{"formula": "CoAl", "sg": "Pm-3m", "case": "free-standing 0.8 nm thick (110) film, 4 atomic layers, with 8.9 N atoms/nm² adsorbed in an ordered layer on the top face, 300 K, current along [1-10]", "xc": "RPBE on rescaled PBEsol geometries", "remark": "not checked against measurements", "ballistic conductance divided by width (G_b/W) [G₀/nm]": 4.47, "ballistic electrical conductance divided by cross-section area [×10¹⁵ S/m²]": 0.427, "ballistic conductance per area normalized to the bulk value": 1.02, "bulk-normalized conductivity (CRTA, same τ as bulk)": 0.562, "ballistic conductance normalized to the clean-film value in the same crystallographic direction": 0.777}
{"formula": "antipolar Pbca Hf₀.₅Zr₀.₅O₂ co-doped with 12.5% La and 6.25% Ge on the cation sublattice and charge-compensated by 3.12% vacancies on the O sublattice", "case": "σ = 0, single SQS configuration, Hf₁₃Zr₁₃La₄Ge₂O₆₂", "xc": "r2SCAN meta-GGA", "remark": "not checked against measurements", "pseudocubic short-axis length [Å]": 5.112, "intermediate pseudocubic lattice constant [Å]": 5.164, "longest cell edge in the pseudocubic setting [Å]": 5.279}
{"formula": "amorphous SiO₂ surface with an OH density of 4.1 nm⁻²", "case": "reaction [C2F3O2]* + Mo(CO)6 → [C2F3O2]Mo(CO)5* + CO at a full inhibitor layer of CF3COOH (bound by CF3COOH + OH* → C2O2F3* + H2O; 3.4 per nm²), less one molecule per cell,, slab cell with a surface area of 1.45 nm²", "xc": "r2SCAN+rVV10", "remark": "not checked against measurements; an unconfirmed saddle; one patch of a glass that a learned potential made; the slab has a lower form", "ΔE‡ relative to the separated reactants [eV]": 0.86, "activation barrier from the adsorbed state [eV]": 1.54}
{"formula": "a-In–Ga–Zn–O with cation ratio In:Ga:Zn = 1:1:2", "case": "In atom (bonded to 5 O; 3.78 Å from the defect) at an O vacancy (charge +2; the missing O was bonded to 1 In, 1 Ga and 2 Zn; nearest metals Zn at 2.4 Å, In at 2.5 Å, Zn at 2.7 Å, Zn at 2.9 Å and Ga at 3.0 Å)", "xc": "HSE06 on r2SCAN geometries", "remark": "such values missed their lab check, which had only other elements; a learned potential made the glass; includes a lasting rearrangement of the glass; the sign means little, as η is near 1", "¹¹⁵In quadrupolar coupling constant C_Q [MHz]": 357}